{"formula": "LiHg₂TlSe₄", "sg": "No. 121", "xc": "SevenNet-0+D3(BJ) (machine-learned potential)", "lowest optical phonon at the zone centre (negative if imaginary) [cm⁻¹]": 10.43}
{"formula": "CrGeO₃", "sg": "No. 51", "case": "AFM, alternating (100) planes", "xc": "DFT-LDA", "magnetic moment [μB/atom]": 0.00}
{"formula": "MoCo4Al5", "sg": "P4/mmm", "case": "+2.4% biaxial strain in the (001) plane, other dimensions held", "xc": "r2SCAN meta-GGA", "density of states within about 0.2 eV of the Fermi level [states/eV per atom]": 0.619, "energy relative to the unstrained cell [meV/atom]": 18.46, "mean in-plane stress, positive in tension [GPa]": 9.726}
{"formula": "Fe₃Ni₇", "sg": "No. 12", "case": "(001) plane strained biaxially by +4.5%", "xc": "r2SCAN meta-GGA", "volume [Å³/atom]": 11.6}